Calculated properties

[GGA-PBE] cubic strontium zirconate: shear modulus (Hill average) = 89.57 GPa, Young's modulus (Hill average) = 225.0 GPa, elastic constant C11 = 313.1 GPa, elastic constant C12 = 74.24 GPa, elastic constant C44 = 73.77 GPa [expt.: SrZrO3 (perovskite, Pnma): Young's modulus = 170 GPa]